Computed values

With r²SCAN, we obtain for Ti2FeIrCo2Al2 (space group P-4m2) (remark: doubtful; without LO-TO splitting) a highest optical phonon frequency at Γ of 402 cm^-1.

Calculations on Pt3Ni5 (space group P4/mmm) with PET-OMat-S (machine-learned potential) (remark: without LO-TO splitting) yield a highest optical phonon frequency at Γ of 253 cm^-1.

Calculations on Ta2Pt (space group I4/mmm) with PET-OMat-S (machine-learned potential) (remark: without LO-TO splitting) yield a highest optical phonon frequency at Γ of 171 cm^-1.

With PET-OMat-S (machine-learned potential), we obtain for tetragonal MoTa₅Si₂ (space group P-4m2, No. 115) (remark: without LO-TO splitting) a highest optical phonon frequency at Γ of 269 cm^-1.

Calculations on trigonal CuAgBr₆ (space group P312, No. 149) with PET-MAD-S 1.6 (machine-learned potential) (remark: without LO-TO splitting) yield a highest optical phonon frequency at Γ of 187 cm^-1.

With EAM (force field), we obtain for cubic AgW (space group Pm-3m, No. 221) (pressure: 9 GPa) (remark: without LO-TO splitting) a highest optical phonon frequency at Γ of 204 cm^-1.

Calculations on tetragonal Ca₂LiGe₃Al₄ (space group P-4m2, No. 115) with MACE-MPA-0 (machine-learned potential) (remark: without LO-TO splitting) yield a highest optical phonon frequency at Γ of 373 cm^-1.

Calculations on orthorhombic W₃Ta₂Nb₃ (space group Immm, No. 71) with PBEsol (remark: without LO-TO splitting) yield a highest optical phonon frequency at Γ of 240 cm^-1.

With PET-OMAD-S (machine-learned potential), we obtain for tetragonal ordered Cd₀.₆Zn₀.₄Te (space group I-4m2, No. 119) (remark: without LO-TO splitting) a highest optical phonon frequency at Γ of 187 cm^-1.

With EAM (force field), we obtain for tetragonal CuPtW₆ (space group P4/mmm, No. 123) (remark: without LO-TO splitting) a highest optical phonon frequency at Γ of 179 cm^-1.

With PET-OMat-S (machine-learned potential), we obtain for orthorhombic Co₂AlNb (space group Amm2, No. 38) (remark: without LO-TO splitting) a highest optical phonon frequency at Γ of 443 cm^-1.

With EAM (force field), we obtain for rhombohedral Pd₄Pt₃ (space group R3, No. 146) (remark: without LO-TO splitting) a highest optical phonon frequency at Γ of 202 cm^-1.

With WC, we obtain for LiNbIrTl (space group F-43m) (remark: without LO-TO splitting) a highest optical phonon frequency at Γ of 382 cm^-1.

With LDA, we obtain for tetragonal MgFe₂MnN (space group P4/mmm, No. 123) (remark: doubtful; without LO-TO splitting) a highest optical phonon frequency at Γ of 558 cm^-1.

With PBEsol, we obtain for an isolated sheet of indium(II) telluride (remark: without LO-TO splitting) a highest optical phonon frequency at Γ of 204 cm^-1.

With PBEsol, we obtain for orthorhombic Ag₆Au₂As (space group Immm, No. 71) (remark: without LO-TO splitting) a highest optical phonon frequency at Γ of 155 cm^-1.